At the G0W0@r2SCAN, with spin-orbit coupling where it matters, at 300 K level, tetragonal Ag<sub>2</sub>ZnSiTe<sub>4</sub> (#82) shows a m*<sub>DOS</sub> (electrons, G0W0) of 0.12 mₑ. According to r2SCAN, rock-salt NbC (Fm-3m) has a r2SCAN superconducting gap anisotropy on the Fermi surface of 28 %, a clean-limit coherence length (r2SCAN) of 33 nm, a clean-limit London penetration depth (r2SCAN) of 36 nm, a r2SCAN-calculated λ × mean-squared phonon energy of 1353 meV², a r2SCAN logarithmically averaged phonon energy ħω_log of 24.8 meV and a depairing current density J<sub>d</sub> of the defect-free crystal of 230.17 MA/cm². At the r2SCAN level, hexagonal GdCdSn (#189) shows a largest local moment of 7.32 Bohr magnetons, a net magnetization of 1.17 T, a magnitude of the spin polarization at the Fermi level of 27 % and an energy of the lowest non-ferromagnetic order relative to the ferromagnetic state of 50 meV per magnetic atom. At the r2SCAN+U level, monoclinic CuCo<sub>2</sub>SiO<sub>5</sub> (#12) shows a volumetric mass density of 4.61 g/cm³ and a formation energy ΔE<sub>cp</sub> relative to the most competing phases of 26 meV/atom. At the r2SCAN level, the (100) surface plane of tetragonal Pd<sub>4</sub>Au<sub>5</sub> (#139) shows a surface energy γ of 1.4 J m⁻². At the r2SCAN level, AgAlSiTe4 (I-4) shows an enthalpy of formation of -0.3 eV/atom. According to HSE06, ScGaN2 (Pna21) has a computed band gap of 4.5 eV. At the r2SCAN+rVV10 level, CaY3Pt2 (Pmc21) shows a V/N of 25 A^3/atom. At the Boltzmann equation in r2SCAN level, rhombohedral thallium bismuth telluride (#166) shows a fraction of the phonon thermal conductivity carried by interband tunneling at 300 K (r2SCAN BTE) of 15.64 %, a κ<sub>ph</sub> anisotropy ratio (max/min, 300 K, r2SCAN-BTE) of 1.32, a minimum over directions of the lattice thermal conductivity κ<sub>l</sub> at 300 K from r2SCAN Boltzmann transport of 0.70 W/m-K, a ⟨Γ/ω⟩ (phonon BTE, r2SCAN, 300 K) of 5.60 % and a directionally averaged lattice thermal conductivity κ<sub>L</sub> at 300 K from the r2SCAN phonon BTE of 0.85 W/m-K. At the r2SCAN level, monoclinic KYBeF<sub>6</sub> (#11) shows an ε<sub>∞</sub> (r2SCAN) of 2.12. At the r2SCAN level, tetragonal Ba<sub>2</sub>Ag<sub>6</sub>As<sub>5</sub> (#139) shows a V/N of 23 A^3/atom. At the HSE06 level, rhombohedral neodymium(III) oxide (#167) shows a volumetric mass density of 6.72 g/cm³ and a formation energy ΔE<sub>cp</sub> relative to the most competing phases of 54 meV/atom. When Nd2O3 (P-3m1) is measured, the density is 7.24 g/cm³ (293 K). At the PBEsol, with HSE06's band energies level, hexagonal zirconium dichloride (#194) shows a hole momentum relaxation time of 180 fs, a hole mobility parallel to the c axis of a uniaxial crystal of 56 cm2/V·s, a hole mobility along the highest-mobility axis (full matrix elements) of 700 cm2/V·s, an absolute value of the Seebeck coefficient S at p = 10¹⁸ cm⁻³ (p-type, same model) of 490 μV/K, a density of states effective mass m*<sub>d</sub> of holes from HSE06 bands of 1.50 mₑ and an electron mobility perpendicular to the c axis in a tetragonal, trigonal or hexagonal crystal of 89 cm2/V·s. At the r2SCAN level, the (20-21) surface of Sr2Au6Ge3 (P-62m) shows a surface energy γ of 0.8 J m⁻². At the r2SCAN+rVV10 level, orthorhombic CdSnSe (#67) shows a ratio of the second-largest to the largest principal plasma energy of 0.99, a total solar absorptance of a smooth, flat surface of 40 %, a luminous transmittance in daylight (10 nm film) of 12 %, a plasmonic FOM (−Re ε/Im ε) at 633 nm of 0.00, a reflectance at 633 nm of 60 % and an absolute reflectance anisotropy between polarizations at 633 nm of 8 points. According to PBE0, TiVO4 (C2221) has a total magnetic moment per atom of 0.2 μB per atom.